Simulation summary

compound & symmetry & system & method & result & experiment \\
\hline
cubic antiperovskite AgMn$_{3}$N & - & - & r2SCAN meta-GGA & total magnetic moment per atom 2.19 μ_B/atom & - \\
rubidium lanthanum protactinium oxide RbLa$_{2}$PaO$_{6}$ & P$\bar{3}$m1, No. 164 & temperature: 300 & r2SCAN meta-GGA & largest eigenvalue of κ$_{lat}$ (r2SCAN, phonon BTE, T = 300 K) 5.88 W/m-K; lattice thermal conductivity along the least conductive direction at 300 K (r2SCAN) 1.51 W/m-K; maximum-to-minimum directional phonon thermal conductivity ratio at 300 K from the r²SCAN functional 3.9; κ$_{L}$ (avg., isotopically pure, 300 K, r2SCAN-BTE) 4.43 W/m-K; mode-averaged phonon linewidth normalized by frequency at 300 K with the r2SCAN meta-GGA 2.5 %; proportion of κ$_{L}$ due to wave-like phonon tunnelling at 300 K (Boltzmann equation, r2SCAN) 7 % & - \\
Pt5CdSb & P4/mmm & - & isotropic Eliashberg theory in PBEsol & superconducting critical temperature T$_{c}$ from the isotropic Eliashberg equations 0.0 K & - \\
Br$_{2}$Hg$_{2}$Se & I$\bar{4}$m2, No. 119 & - & HSE06 hybrid DFT & theoretical smallest direct gap 1.32 eV & - \\
KBi2ScO6 & R3 & - & r2SCAN, for one domain at 0 K & absolute value of the piezoelectric charge constant d$_{33}$ along the c axis 8.6 pC/N & - \\
Sr-Au compound SrAu & Pm$\bar{3}$m, No. 221 & - & r2SCAN meta-GGA & E$_{f}$ -0.76 eV per atom & - \\
calcium zirconium fluoride CaZrF$_{6}$ & P4$_{2}$/m, No. 84 & - & r2SCAN, of the electrons alone, at long wavelengths & index of refraction 1.558; optical birefringence 0.016 & - \\
ScZrI4 & Cm & - & r2SCAN+rVV10 & theoretical smallest direct gap 0.65 eV & - \\
Zr-Bi compound ZrBi$_{2}$ & I4/mcm, No. 140 & - & r2SCAN meta-GGA & E$_{f}$ -0.34 eV per atom & - \\
AsO$_{6}$Sb$_{3}$ & R$\bar{3}$m, No. 166 & - & r2SCAN+rVV10 & density 5.31 g/cm³; energy above the lowest-energy combination of other phases 9 meV per atom; cohesive energy per atom 4.26 eV per atom & - \\
AsBiCd$_{2}$O$_{6}$ & Cmc2$_{1}$, No. 36 & - & HSE06 hybrid DFT & total magnetic moment per atom 0.00 μ_B/atom & - \\
dysprosium magnesium silicide Dy$_{2}$MgSi$_{2}$ & P4/mbm, No. 127 & - & DFT (PBEsol) & mean linear thermal expansion coefficient at 300 K (full QHA, PBEsol) 10.7 ppm/°C; PBEsol percentage of the other modes' thermal expansion cancelled at 300 K by phonons that stiffen on expansion 0.0 %; magnitude of the average linear CTE at 300 K from PBEsol 10.3 ppm/°C & - \\
yttrium silver silicide YAg$_{2}$Si$_{2}$ & I4/mmm, No. 139 & - & r2SCAN meta-GGA & mean atomic volume 18.4 A^3/atom & - \\
rhodium indium lead sulfide Rh$_{3}$InPbS$_{2}$ & R$\bar{3}$m, No. 166 & - & isotropic Eliashberg theory in PBEsol & superconducting critical temperature T$_{c}$ from the isotropic Eliashberg equations 0.0 K & - \\
indium tantalum selenide In$_{2}$TaSe$_{2}$ & R3m, No. 160 & - & r2SCAN+rVV10 & density 7.89 g/cm³; energy above the lowest-energy combination of other phases 9 meV per atom; cohesive energy per atom 4.40 eV per atom; electronic density of states at the Fermi level N(E$_{F}$) 0.31 per eV per atom & - \\
AsLiMg$_{4}$Sb$_{2}$ & R$\bar{3}$m, No. 166 & - & r2SCAN, averaged at 300 K & average effective mass of holes 0.93 m_e & - \\
lithium strontium tantalum oxide Li$_{2}$SrTa$_{2}$O$_{7}$ & I4/mmm, No. 139 & - & HSE06 hybrid DFT & total magnetic moment per atom 0.00 μ_B/atom & - \\
cesium tin sulfide Cs$_{2}$Sn$_{2}$S$_{5}$ & C2/c, No. 15 & - & r2SCAN+rVV10 & mean atomic volume 33.6 A^3/atom & - \\
Ba$_{2}$ClH$_{2}$I & P4mm, No. 99 & - & r2SCAN+rVV10 & density 4.56 g/cm³; energy above the lowest-energy combination of other phases 29 meV per atom; cohesive energy per atom 3.63 eV per atom & - \\
F$_{3}$KMoO$_{3}$Rb$_{2}$ & R3, No. 146 & - & r2SCAN meta-GGA & E$_{f}$ -2.68 eV per atom & - \\
Na2HgO2 & I4/mmm & - & HSE06 hybrid DFT & theoretical smallest direct gap 3.05 eV & - \\
LaO$_{4}$P & I4$_{1}$/a, No. 88 & - & r2SCAN meta-GGA & bulk modulus B$_{0}$ 148 GPa & LaO4P (monazite, P21/c): bulk modulus 99 GPa \\
lutetium iridium silicide LuIrSi & Pnma, No. 62 & - & r2SCAN meta-GGA & total magnetic moment per atom 0.00 μ_B/atom & - \\
lead bismuth scandium selenide PbBiScSe$_{4}$ & P2/m, No. 10 & - & HSE06 hybrid DFT & theoretical bandgap 0.59 eV & - \\